Crystal; Space group; Functional; Density [g cm⁻³]; Decomposition energy (negative if stable) [meV/atom]; Atomization energy per atom [eV per atom]; DOS(EF) [per eV per atom]
SrLaTc4Si4; P4/mmm; r²SCAN; 6.51; 38; 5.47; 0.73